Simulation summary

We ran PBEsol on Zr diffusion along the coincidence interface of Rh(111) with O-terminated α-quartz SiO$_{2}$(0001) (13:4 coincidence cell, rotation angle 13.9°, SiO$_{2}$ strained by -1.5% and -1.5%) (remark: the same calculation in r2SCAN missed its lab check; an idealized interface; metastable, as the host can rebuild around the defect) and found that its energy of the pair of substitutional Zr and a vacancy on Rh sites above the most stable state of Zr there is 1.51 eV and its energy of the Zr interstitial or interstitialcy above the most stable state of Zr there is 1.32 eV.